Simulation summary

Hf0.5Zr0.5O2:Sc (Pca2₁, 6.25% cation-site substitution, 1.56% of O sites vacant for charge balance), zero external stress, one Hf15Zr15Sc2O63 SQS supercell, one domain, index 1 for the long axis and 3 for the polar axis, pointing along P relative to fluorite by HSE06 (remark: not checked against measurements) => elastic constant C44 87 GPa, elastic constant C55 80 GPa, elastic constant C66 117 GPa
ZrF4(-111) in the β phase, reaction Zr* + F* + CH3OH(g) → Zr(OCH3)* + HF(g) at a top Zr atom (originally bonded to 6 F), 1.80 nm² slab cell by HSE06-D3(BJ)//r²SCAN+rVV10 (remark: not checked against measurements) => reaction energy of the ligand's uptake 0.05 eV
2H-MoTe2 (P63/mmc) substitutionally doped with tantalum to 4.1×10²⁰ cm⁻³ (3.12% of the molybdenum sites), bulk layered structure, periodically repeated neutral impurities, r2SCAN+rVV10 lattice of the pure host, spin-orbit coupling not included by LAK on r²SCAN+rVV10 geometries (remark: not checked against measurements) => number of free holes per dopant atom 1
CuAu-type LiBi by RPBE + Boltzmann transport (remark: the same calculation in r2SCAN missed its lab check) => electron mean free path in the a direction at 295 K, as the ρλ product over the electron-phonon resistivity 8.63 nm, electron mean free path λ along c at 295 K, from the ρλ product and the phonon-limited resistivity 6.50 nm, a-axis electron mean free path at 295 K (current-weighted average) 8.80 nm, electron mean free path along [001], weighted by contribution to the current, at 295 K 7.37 nm
H/Si(111) at a coverage of one H on every top-layer Si atom, etch step (*Si)GeH(OH)2 + HCl(g) → *SiH + GeHCl(OH)2(g) (HCl breaking the last Ge-Si back bond), A_cell = 1.15 nm² by r²SCAN+rVV10 => Ge-Cl distance at the transition state (a bond that the reaction forms) 2.77 Å, Si-H distance at the transition state (a bond that the reaction forms) 1.75 Å, scissile Cl–H bond length in the transition structure 1.84 Å, scissile Ge–Si bond length in the transition structure 2.75 Å, lower bound on the imaginary frequency of the transition state 644 cm^-1
Ta2N (P-31m), Al migration by the vacancy mechanism, on Ta's site, paired with a vacancy of Ta by r²SCAN => Q_Bader(Al), lowest-energy state 1.29 e, μ(Al) in the lowest-energy state 0.0 Bohr magnetons, defect relaxation volume in the ground state -6.1 Å^3, d_min(Al-N) in the lowest-energy configuration 2.18 Å
interstitial oxygen in amorphous gallium zinc oxide (Ga:Zn = 5:1), peroxide-type site, coordination in charge state 0: O_a (Ga 1.88 Å, Zn 2.33 Å), O_b (Ga 1.96 Å, Zn 2.05 Å) by HSE06 (remark: a learned potential made the glass; not checked against measurements, and a related check on crystals missed; a single hole may be bound too weakly; one site in one model) => (0/-) CTL below the CBM 0.83 eV, (-/2-) CTL below the CBM 1.79 eV, acceptor ionization energy (0/-) 2.54 eV, (-/2-) CTL above the VBM 1.58 eV
amorphous In-Ga-Zn oxide (In:Ga:Zn = 4:2:3), O atom (neighbours Zn at 2.02 Å (which has 4 O), In at 2.06 Å (6 O), Zn at 2.07 Å (4 O), In at 2.14 Å (5 O)), defect-free, quenched sample 3, rearranged to a lower form, 1 eV broadening, energy scale calibrated to ZnO's measured peak by r²SCAN with half a core hole (remark: not checked against measurements; a learned potential made the glass) => O K-edge absorption cross section at the 1st of 4 peaks 0.63 Mb, peak absorption cross section at the oxygen K edge (2nd peak out of 4) 0.83 Mb, O K-edge NEXAFS cross section at the 3rd of 4 maxima 0.82 Mb, O K-edge XAS peak cross-section (peak 4 of 4) 0.97 Mb
wurtzite GaN with 4.17% Yb on the cation sublattice, zero stress, one Ga46Yb2N48 SQS supercell, best unconstrained minimum-energy path found for switching 48 f.u. by HSE06 on r²SCAN+rVV10 geometries (remark: not checked against measurements) => barrier height for polarization switching 104.5 meV per formula unit
surface V_Al on OsAl(111) (CsCl prototype, Al termination), unreconstructed surface, lowest-energy termination by r²SCAN (remark: not checked against measurements; its lowest form is Os vacancy plus Os on Al's site; this ideal face wouldn't be stable in equilibrium; uses lower magnetic states in which it wasn't relaxed) => ΔE_f^eff vs. stoichiometric bulk at 300 °C -0.13 eV
RuAl (Pm-3m), cleavage on the (100) plane by r²SCAN (remark: this method missed its lab check; r2SCAN probably overstates the clean faces' magnetism; leaves out plastic flow and lattice trapping) => Griffith fracture toughness K_Ic (min. over crack front orientations) 1.30 MPa m^0.5, maximum Griffith mode-I fracture toughness over crack-front directions 1.32 MPa m^0.5
zinc-blende gallium monophosphide (F-43m, No. 216), oxygen interstitial, uncharged defects at 1E20/cm3, 300 K, relaxation-time approx. by HSE06 (partly with r²SCAN force constants) + T-matrix and Boltzmann transport (remark: the same calculation in r2SCAN missed its lab check; rough, as an atom is too loosely held to be harmonic) => phonon frequency at 50% cumulative lattice thermal conductivity 1.9 THz, mean free path below which phonons carry 50% of the heat 460 nm
the gas-phase reaction WO2F2 → WOF2 + O by a collision-limit estimate on PBE0-D3(BJ) (remark: not checked against measurements) => upper-bound log10 k(p→∞) at 200 °C, with k in s⁻¹ -57.0, upper-bound log10 k(p→∞) at 300 °C, with k in s⁻¹ -44.0, upper-bound log10 k(p→∞) at 400 °C, with k in s⁻¹ -34.8
amorphous SiO2 with a methylated surface, used as a model of SiOCH, having 2.8 Si-CH3 and 1.4 OH per square nanometer, reaction O-H* + MoO2Cl2 → O-MoO2Cl* + HCl at a full inhibitor layer of acetic acid (bound by AcOH + OH* → C2H3O2* + H2O; 0.7 per nm²), in-plane cell area 1.45 nm² by r²SCAN+rVV10 (remark: not checked against measurements; one patch of a glass that a learned potential made; the slab may have a lower form) => apparent barrier (transition state vs. separated reactants) 0.66 eV, activation energy from the adsorbed state 1.23 eV, energy of the adsorbed products relative to the separated reactants 0.12 eV, reaction energy from the separated reactants to the separated products 0.40 eV
cubic SiC (3C, F-43m) with 6.25% of the silicon atoms replaced by bismuth (3.0×10²¹ cm⁻³), periodic charge-neutral doping, pristine r2SCAN lattice constants, SOC not included by TASK on r²SCAN geometries (remark: the same calculation in HSE06 missed its lab check) => optical effective mass for the same electron doping modeled by a rigid Fermi-level shift in the undoped host 0.385 m_e, unscreened Drude plasma frequency of the pure host with equivalent rigid-band electron doping 3.29 eV
β-Si3N4(10-10) surface with 4.5 NH2/nm² and 4.5 NH/nm², recoil ejection of Si(NH2) from the surface, surface-normal impulse toward the vacuum on all of Si(NH2), linked to the slab by 3 Si–N bonds, its Si located 2.23 Å below the uppermost atom, 1.32 nm² cell at 0 K by r²SCAN molecular dynamics (remark: not checked against measurements; the threshold for a recoil of one of its atoms alone could be quite different) => threshold recoil energy E_th 18.0 eV, recoil-threshold to frozen-atom-removal energy ratio 1.43
clean Ru(0001), MoCl5 adsorbed on a full inhibitor layer of trimethoxy(propyl)silane (bound by Si(nPr)(OMe)3 → SiC6H15O3* + ½ H2; 1.9 per nm²), less one molecule per cell,, lateral cell area 1.57 nm², under 10 Pa of gas by transition-state theory on rev-vdW-DF2//r²SCAN+rVV10 (remark: not checked against measurements; with estimated vibrations) => log10(equilibrium coverage) of the molecularly adsorbed species at 400 °C, as a fraction of sites and with reactions neglected 0.0
nitrogen substituting for oxygen in amorphous InGaZnO4 generated with a cooling rate of 270 K/ps, O site originally coordinated by three Zn (1.89, 1.95, 2.10 Å) and one In (2.17 Å), E_F at the CBM, referenced to ½N2 and ½O2 by HISS (remark: a learned potential made the glass; not checked against measurements, and a related check on crystals missed; a single hole may be bound too weakly; one site in one model) => formation energy of the defect in the 0 charge state 4.69 eV
cubic zinc-blende ZnO with 25% of the cations substituted by Ca, fully relaxed, single Zn36Ca12O48 SQS by PBEsol (remark: not checked against measurements) => relative energy (wurtzite phase = 0) 40.2 meV per formula unit
indium vacancy in free-standing single-layer InSe by HSE06 (remark: one charge is never the lowest in HSE06 (negative U); such values missed their lab check) => (+/0) CTL above the VBM 1.02 eV, donor ionization energy (+/0) 1.24 eV, Fermi-level position of the +1/0 charge-state transition, with the vacuum level as zero -5.41 eV, acceptor ionization energy (0/-) 0.78 eV, (0/-) CTL below the CBM 1.49 eV, Fermi-level position of the 0/-1 charge-state transition, with the vacuum level as zero -5.66 eV
2H-aluminium nitride, carbon atom occupying an aluminum lattice site, charge -2, spin 1/2, about Cs symmetry, nucleus: Al with 4 N at 1.89 to 1.98 Å and 1 C at 2.13 Å, 2.13 Å from the atom with the most spin, mean of 2 alike by PBEsol on HSE06 geometries (remark: this charge is never the stable one; the isotropic part lacks core polarization) => isotropic component of the aluminum-27 hyperfine interaction -6.83 MHz, axial part b of the aluminum-27 hyperfine interaction (A∥ = A_iso + 2b) 2.19 MHz
breaking of the silicon-silicon bond in SiH2(OH)-SiH2SiH3 (a molecular model of silicon) by HF under aqueous conditions, 3 extra explicit H2O, [etchant] = 1 M, associative pathway by DLPNO-CCSD(T)/CBS//B3LYP-D4 plus ωB97M-V/SMD solvation (remark: this method missed its lab check; in ωB97M-V/SMD it lies below a neighboring minimum, so is no barrier from that side) => TS3 free energy referenced to the free reactants (H transfer, 25 °C) 63.1 kJ/mol
reaction Al(CH3CH(CH2)CH3)3(g) + Co(CH2CHCH2)(CO)3(g) → CoAl(s) + 3 CH3C(CH2)CH3(g) + 3/2 C2H2(g) + 3 CO(g) + 5/2 H2(g) by ωB97M(2) with measured sublimation enthalpies and rev-vdW-DF2's formation energy of the solid (remark: the same calculation in ωB97M-V missed its lab check) => reaction enthalpy at 298 K 7.64 eV
zincite (zinc monoxide), gold interstitial by HSE06 (remark: a lower state may be missing; a further charge may be stable; this method missed its lab check) => highest thermodynamically stable charge state 1 e, lowest value of q among the stable charge states 0.00 e
the sixth transition state in the aqueous cleavage of the Si-O bond of SiF3-OSiH3 (a cluster model of SiO2) by water (helped by F⁻), 3 further explicit waters, etchant at 1 mol/L, associative path; at this point: Si-O breaks by ωB97M-V/SMD//B3LYP-D4 => Si(central)–O(leaving) Wiberg index 0.12, IAO charge on the central Si atom 2.08 e, IAO charge q(O) of the leaving atom -0.90 e
the gas-phase dissociation SeH(NCO) → Se(NCO) + H by CCSD(T)//ωB97X-D3(BJ) (remark: not checked against measurements) => BDE(0 K) 3.01 eV
gaseous Pt(dmp)2, dmp: 3-dimethylaminopropyl by ωB97M-V//PBE0-D3(BJ) => multiplicity (2S + 1) of the ground state 1
the gas-phase protolysis NbCl5 + CH3OH → Nb(CH3O)Cl4 + HCl by r²SCAN-D4//ωB97X-D3(BJ) (remark: the same calculation in ωB97M-V missed its lab check on activation energies) => enthalpy of the singlet transition state relative to the separated reactants at 298 K -16.3 kJ/mol
(111) rs-MgO/rs-BeO SL, 2 and 1 cation planes in turn, stress-free, space group Pc, pseudocubic axes a ≤ b ≤ c by PBEsol on r²SCAN+rVV10 geometries (remark: not checked against measurements; the rock-salt cell is probably only metastable; the rock-salt cell is far from its ideal form; functionals give different space groups) => mean Born dynamical charge of oxygen in the a direction -1.88 e, average Z*_bb(O) -1.88 e, average Born effective charge of O along the c axis -1.97 e
OH-terminated α-Al2O3(0001) with 15.3 bridging OH nm⁻², band of the bend of CH bonded to two C (mixed with the skeletal bend at CH bonded to two C and Hf; the 4th highest in wavenumber of 7 such; one mode per cell) at the reacting site after the step O-H* + Hf(MeCp)2Me(OMe) → O-Hf(MeCp)2(OMe)* + CH4, 1.4 nm² per periodic cell by rev-vdW-DF2 (remark: such values missed their lab check in r2SCAN+rVV10; the product may have lower forms) => harmonic normal-mode frequency 931 cm^-1
amorphous In-Ga-Zn oxide (In:Ga:Zn = 3:2:1), O atom (bonded to 2 In and 1 Zn at 2.01 to 2.10 Å), defect-free, quenched sample 2 by HSE06 on r²SCAN geometries (remark: such values missed their lab check; a learned potential made the glass) => nuclear quadrupole coupling constant C_Q of ¹⁷O 4.33 MHz
gas-phase dissociation Mo(NtBu)2⁻ → Mo(NtBu)⁻ + NtBu by ωB97M-V//ωB97X-D3(BJ) (remark: not checked against measurements) => dissociation energy at 0 K 5.15 eV